At the r²SCAN level, tetragonal zirconium silicon sulfide in P4/nmm shows a shear modulus G of 93 GPa and a tensile modulus of 226 GPa.
At the r2SCAN, against HSE06's band edges level, an oxygen-site vacancy in tetragonal Be2Li2O3 in P43212 shows a donor CTL below the CB minimum of 3.45 eV and a trap depth of the deepest defect level, relative to the nearest band edge of 3.76 eV.